Simulation summary

rhombohedral barium bismuth oxide (Ba4BiO6) in R-3c, under biaxial strain of -2.4% in the (10-10) plane / r²SCAN+D3(BJ)-ATM / mean density of states in a window of roughly ±0.4 eV centred on EF 0.235 states/eV per atom
monoclinic intermetallic Pd3Fe7 in C2/m, ferromagnetic / HSE06 hybrid DFT / mean density of states in a window of roughly ±0.4 eV centred on EF 0.336 states/eV per atom / DOS spin polarization near EF -41.98 % / highest spin moment of any atom 3.398 μB
orthorhombic iron cobalt nickel germanide (Fe2CoNiGe8) in Immm / OFR2 / mean density of states in a window of roughly ±0.4 eV centred on EF 0.329 states/eV per atom / DOS spin polarization near EF 34.07 % / highest spin moment of any atom 0.760 μB
orthorhombic intermetallic Ti2TaMoCo12 in Fmm2, P = 2.5 GPa / DFT (PBEsol) / mean density of states in a window of roughly ±0.4 eV centred on EF 1.273 states/eV per atom / DOS spin polarization near EF -22.11 % / highest spin moment of any atom 0.736 μB
SrMg2Ir4Si4 in I-42m, at 7.5 GPa / WC / mean density of states in a window of roughly ±0.4 eV centred on EF 0.374 states/eV per atom
orthorhombic ordered TiCoSi0.5Ge0.5 in Pmc2_1, Pmc21 ordering, 25% unlike pairs / r²SCAN+rVV10 / mean density of states in a window of roughly ±0.4 eV centred on EF 0.706 states/eV per atom
tetragonal intermetallic CrPt2Cd in P4/mmm / DFT-LDA / mean density of states in a window of roughly ±0.4 eV centred on EF 0.794 states/eV per atom / highest spin moment of any atom 2.114 μB
monoclinic hafnium vanadium cobalt silicide (HfV3Co4Si4) in Pm / r2SCAN meta-GGA / mean density of states in a window of roughly ±0.4 eV centred on EF 0.681 states/eV per atom